Computed values

With r²SCAN, we obtain for MoS2 doped to 10^19 cm⁻³ with phosphorus, grown at 1100 °C in 10^−3.5 bar of hydrogen with the anion chemical potential a fraction 0.4 of the way from the anion-poor to the anion-rich limit, and subsequently annealed at 425 °C (remark: hydrogen from H2 or its compound with the anion, whichever gives it the lower chemical potential) a log10 of the p-type carrier density in 1/cm³ of 18.38, a log10 of the solubility limit in cm⁻³ of 19.40 and a thermodynamic supersaturation of -0.146 eV. Calculations on the (1 1 2) facet of ZrIr5Al2 [#123] with r2SCAN meta-GGA yield a surface energy σ of 2.46 J m-2. Calculations on Rh2In2Pb [P-3m1] with r2SCAN meta-GGA yield a mass per unit volume of 10.68 g/cc, a cohesive energy Ec of 3.98 eV/atom and a density of states at the Fermi level of 0.531 per eV per atom. Calculations on NpSn2Ge [#123] with r2SCAN meta-GGA yield a magnetic moment per atom of 0.00 μB per atom. In the lab, SnS2 (hexagonal, P-3m1) shows a formation enthalpy of -0.5307 eV/atom (298.15 K). With r²SCAN+rVV10, we obtain for 4H-SnS2 [#186] a heat of formation of -0.52 eV/atom. With PBE, we obtain for Ag/AlP(3 ML)/GaAs(110) an electron barrier height of 1.25 eV, a log₁₀ D(E_midgap) of 13.29 per eV and cm² and a work of separation of 1.44 J m-2. With r2SCAN meta-GGA, we obtain for (H3O)Br [#160] an average volume per atom of 13.8 Å^3/atom. With DFT (PBEsol), we obtain for (110)-oriented GaP with an overlayer of platinum and interfacial phosphorus a log₁₀ D(E_midgap) of 14.24 per eV and cm² and a work of separation of 1.67 J m-2.